Calculations on I⁺ fragment ion production via e⁻ + SiHClI2 → SiHClI + I⁺ + 2e⁻ in the gas phase with PBE0-D3(BJ)//ωB97X-D3(BJ) (remark: not checked against measurements) yield a 0 K thermochemical limit for the reaction of 13.38 eV.
With LAK on r2SCAN geometries, we obtain for InGaZnO4 (R3m) with Ti on 11.1% of the Zn sites (1.4×10²¹ cm⁻³) (crystal with Ga and Zn in separate layers, periodic array of neutral dopants, at the undoped r2SCAN lattice, no spin-orbit coupling) (remark: the same calculation in HSE06 missed its lab check) a Burstein–Moss shift of the undoped host at the same electron concentration in the rigid-band approximation of 1.323 eV, an optical effective mass of the undoped host in the rigid-band approximation at the same electron concentration of 0.466 mₑ and an unscreened Drude plasma frequency of the pure host with equivalent rigid-band electron doping of 2.01 eV.
Calculations on the gas-phase reaction SiMe2(OH)2 → SiMe(OH)2 + Me with a collision-limit estimate on PBE0-D3(BJ) (remark: not checked against measurements) yield a log10 of an upper bound on the high-pressure rate constant in s⁻¹ at 200 °C of -23.3, a log10 of an upper bound on the high-pressure rate constant in s⁻¹ at 300 °C of -15.9 and a log10 of an upper bound on the high-pressure rate constant in s⁻¹ at 400 °C of -10.8.
With r²SCAN, we obtain for an O atom (bonded to 3 Zn; 3.91 Å from the defect) at interstitial H (charge -1; as a hydroxyl; nearest metals Zn at 2.4 Å, Zn at 2.4 Å, Zn at 2.4 Å, Ga at 2.9 Å and Zn at 2.9 Å) in gallium zinc oxide (amorphous, 1 Ga per 5 Zn) (remark: such values missed their lab check; a learned potential made the glass; metals trap two of the electrons, and in HSE06 such forms are almost never as stable as charge +1) an electric quadrupole coupling constant C_Q of the O-17 nucleus of 5.85 MHz and a quadrupolar asymmetry parameter η_Q of 0.06.